DFT results

| Compound | Space group | Theory | Average electron effective mass [mₑ] |
|---|---|---|---|
| triclinic C26H28CdN4O8 | P-1, triclinic | r²SCAN+rVV10 | 24.00 |
| CaAgTaS4 | Cmcm | r²SCAN+rVV10 | 1.60 |
| LiPuCl5 | C2/c | r²SCAN+rVV10 | 24.00 |
| monoclinic LiAg2ScF6 | P2_1/c, monoclinic | r2SCAN | 0.54 |
| monoclinic SrGaNbO5 | C2/c, monoclinic | r2SCAN | 1.10 |
| rhombohedral C6H38B2MgN18 | R-3, rhombohedral | r²SCAN+rVV10 | 1.50 |
| orthorhombic PbUF6 | Cmme, orthorhombic | r²SCAN+U | 35.00 |
| GdIrH6 | R-3m | r2SCAN | 7.90 |
| monoclinic K4NpPu3O12 | C2/m, monoclinic | r2SCAN | 2.90 |
| orthorhombic sodium nickel fluoride | Pnma, orthorhombic | r²SCAN+U | 5.70 |
| monoclinic EuI2·2H2O | C2/c, monoclinic | r2SCAN | 0.32 |
| orthorhombic Y3ScS6 | Pnnm, orthorhombic | r2SCAN | 0.48 |